Computed values

1. ScOCl (space group P-6m2, No. 187): r2SCAN+rVV10 formation energy per atom -3.08 eV/atom; vs measured: ScOCl (Pmmn): formation enthalpy = -957.3 kJ/mol (298 K)
2. ordered Mg$_{2.5}$Cd$_{1.5}$Ta$_2$O$_9$ (space group P3, No. 143): r2SCAN+rVV10 formation energy per atom -2.78 eV/atom
3. BeHCO (space group P-3m1): optB86b-vdW formation energy per atom -1.41 eV/atom
4. BAsF$_6$ (space group R-3, No. 148): r2SCAN formation energy per atom -2.08 eV/atom
5. Cs$_2$SF$_6$ (space group P-3m1, No. 164): r2SCAN+rVV10 formation energy per atom -2.30 eV/atom
6. Pt4Cd3Ge5 (space group P-43m): PBEsol formation energy per atom -0.29 eV/atom
7. Na3Sm2(BO3)3 (space group Ima2): r2SCAN formation energy per atom -2.88 eV/atom
8. Cs2CuVS4 (space group Fddd): r2SCAN+rVV10 formation energy per atom -1.25 eV/atom
9. ScTaN$_2$ (space group P6$_3$/mmc, No. 194): r2SCAN formation energy per atom -1.87 eV/atom
10. IrCuGaAl (space group Cmme, No. 67): r2SCAN formation energy per atom -0.56 eV/atom
11. LiNbO3-type MgTiO3 (space group R3c): r2SCAN+rVV10 formation energy per atom -3.27 eV/atom; vs measured: MgTiO3 (geikielite, rhombohedral, R-3): formation enthalpy = -1573 kJ/mol (298 K)
12. Ge$_4$Te$_3$I$_2$ (space group P-3m1, No. 164): r2SCAN+rVV10 formation energy per atom -0.11 eV/atom